Calculated properties

LDA predicts that RhNiAl2 (Fm-3m) has a volume of 12.3 Å³ per atom.